Calculated properties

wurtzite GaN (space group P63mc), Sc on Ga's site next to interstitial Be, charge +2, Cs symmetry, local vibrational mode: the 6th highest of 7, in a phonon gap
functional: DFT-r2SCAN
proportion of the vibrational mode's kinetic energy localised on the beryllium of the defect: 0.27
fraction of the mode's kinetic energy on one N atom 1.63 Å from the defect Be atom: 0.21
fraction of the mode's kinetic energy on one N atom 1.68 Å from the defect Be atom: 0.14
fraction of the mode's kinetic energy on one N atom 1.67 Å from the defect Be atom: 0.12
fraction of the mode's kinetic energy on a Ga atom 2.24 Å from the defect's Be atom: 0.08
angle of the mode eigenvector to the crystallographic c axis at the defect's beryllium atom: 27 deg

Zr(NEtMe)4 adsorbed on bare InP(110), molecular adsorption, coverage 0.51 nm⁻²
functional: RPBE-D3//r2SCAN+rVV10
remark: the same calculation in r2SCAN+rVV10 missed its lab check
binding energy to the surface (negative if bound): -1.50 eV